DFT results

[rVV10] Ge2SSe (#156), Bi_{Se}, 1 out of 9: lattice parameter along the a axis = 3.786 Å, length of lattice vector c = 7.985 Å, average distance from the dopant site to its 3 nearest neighbors = 2.809 Å, per-atom volume change ΔV/V_0 = 0.760 %
[WC] MgTe (magnesium telluride) (#136), (1 0 0) surface, t_film = 15.5 Å: IP = 6.1 eV
[HSE06] rocksalt zirconium nitride, (1 1 0) surface, t_film = 9.7 Å: workfunction = 2.4 eV; vs experiment: ZrN (Fm-3m): work function = 3.9 eV
[BEEF-vdW] FeCo4Ni2Pd (#6) (remark: doubtful: it includes the strain energy of another functional's geometry): alloy formation enthalpy from the Pm parent compounds FeCo4Pd3 and FeCo4Ni3 = 10.49 meV atom⁻¹
[HSE06] Sc3ZrO (#221), Va_{Sc}^×, 40-atom supercell, elemental reference states (remark: doubtful: it includes the strain energy of another functional's geometry): ΔE_f = 2.5 eV
[LDA] Co2SnGe (#14), (0 1 0) surface, t_film = 9.4 Å: calculated VBM–CBM gap = 0.0 eV
[r2SCAN] Cs2HgF4 (#139), (0 0 1) surface, t_film = 14.2 Å: calculated VBM–CBM gap = 2.6 eV
[HSE06] La5ScZn4, slab cut parallel to the (110) plane, ~8 Å thick: workfunction = 3.0 eV
[r2SCAN] tellurobismuthite (bismuth telluride), S_{Te} (3-fold site), 1 out of 21 (remark: doubtful: it includes the strain energy of another functional's geometry): ΔE_sub = 0.0 eV
[r2SCAN+rVV10] PdNi2Ag3In9 (#156), Va_{Ni}^× (next to 3 Ag and 8 In), 45-atom supercell, elemental reference states: ΔE_f = 0.5 eV
[MACE-MPA-0 (machine-learned potential)] Ti2NbP (#63): formation enthalpy = -0.8 eV per atom
[r2SCAN] BaYb2NiO5, slab cut parallel to the (100) plane, ~7 Å thick (remark: doubtful; 4f levels left out): IP = 2.9 eV
[MS1] BaSr2CrF8 (#2): highest spin magnetic moment among all atomic sites = 3.716 μ_B
[r2SCAN] Ta5Mo (#12): lattice parameter along the a axis = 4.638 Å, unit cell dimension b = 13.95 Å, length of lattice vector c = 3.267 Å
[r2SCAN] BaMg2Sn2 (#129), (1 0 0) surface, t_film = 4.9 Å: surface energy σ = 0.7 J/m^2
[vdW-DF2] Y3Pt4Ge4 (#12), Va_{Pt}^×, periodic cell with 33 atoms: D(E) averaged from about 0.4 eV below to about 0.4 eV above E_F = 0.455 states/eV per atom